Formula & Space group & Case & Method & Result \\
\hline
KH2PO3S & Cm & - & a fit to the RPA's screening (on r2SCAN's bands) & inverse range of the screening 1.34 Å⁻¹ \\
intermetallic ThPdAl3 & I4mm, tetragonal & - & the Boltzmann equation for a metal (r2SCAN, scaled by Ziman's formula, with PBEsol's spin-orbit correction) & phonon-limited resistivity at 77 K by Ziman's formula in r2SCAN, with any correction for spin-orbit coupling 2.27 μΩ cm \\
scandium titanium nitride ScTi3N4 & Cmmm, orthorhombic & - & DFT (PBEsol) & resistivity at 300 K of a square wire 8 nm wide 23.2 μΩ cm \\
indium telluride In3Te2 & R-3m, rhombohedral & (0001) surface plane & r2SCAN meta-GGA & work function 5.05 eV \\
In4Se3S2 & C2/m & - & r2SCAN+rVV10 & formation energy -0.65 eV per atom \\
HfTaN & P3m1 & - & Meep, on r2SCAN & wire-grid extinction ratio at 365 nm 28.3 dB; wire-grid transmittance at 365 nm 65 % \\
NiFeS4 & P21/c & - & r2SCAN meta-GGA & depth of absorption at 30.4 nm by TDDFT 50.1 nm; depth of absorption at 58.4 nm by TDDFT 7.8 nm; reflectance at 30.4 nm by TDDFT 0.54 %; reflectance at 58.4 nm by TDDFT 32.0 % \\
stillwellite-type BaBPO5 & - & - & PBE0 & formation energy -2.82 eV per atom \\